Calculated properties

- Cd4SeTe3 [P3m1], -2% biaxial strain in the (0001) plane: GGA-PBE strain energy per atom 6.477 meV/atom, average in-plane stress (σxx + σyy)/2 (tensile > 0) -1.402 GPa